{"compound": "ordered InAs0.5Sb0.5", "space_group": "#12", "method": "r2SCAN+SOC", "remark": "doubtful: it includes the strain energy of another functional's geometry", "E_f [eV per atom]": -0.10}
{"compound": "AlGeO3", "space_group": "P-31m", "system": "(10-10) surface, 12.6 Å film", "method": "WC", "VBM depth below vacuum [eV]": 6.59}